| Compound | Space group | Method | Result |
|---|---|---|---|
| Sc2I3 | C2/m | r2SCAN+rVV10 | nearest neighbours (Sc–I) 2.85 Å |
| monoclinic KFeSeS | C2, no. 5 | r2SCAN+rVV10 | hole mass (at 13° from c) 0.70 m_e; hole mass (along b) 1.2 m_e; hole mass (at 13° from the normal to the bc plane) 4.8 m_e |